- the reaction CH2CH* → CH2C* + H* on Sc/Si-terminated ScSi(010) (axes c < a < b): optB88-vdW//rev-vdW-DF2 (remark: the same calculation in rev-vdW-DF2 missed its lab check) activation energy (E_a) relative to the adsorbed reactant state 0.93 eV
- the reaction Co(CH3CH(CH2)NC(CH3)NCH(CH3)CH3)* → Co* + CH3CH(CH2)NC(CH3)NCH(CH3)CH3* on Co/Si-terminated CoSi(100): harmonic transition-state theory on rev-vdW-DF2 (remark: this method missed its lab check on barriers; DFT didn't follow the whole path) log10(k_f/s⁻¹) at 200 °C 1.4, log10(k_f/s⁻¹) at 300 °C 3.3, log10(k_f/s⁻¹) at 400 °C 4.7, log10(k_rev/s⁻¹) at 300 °C, per site at unit coverages 6.7